Crystal, Case, Functional, Remark, Change in the mean electrostatic potential at GaSe-type AlSe's atoms relative to the polar layer's [V]
monolayer GaSe-type AlSe on a polar α-In2Se3-type Ga2Se3 monolayer, "1×1 on 1×1 cells, the polar layer strained to fit, as the polar layer's dipole switches from away from GaSe-type AlSe to toward it", rev-vdW-DF2 with spin-orbit coupling, not checked against measurements, 1.032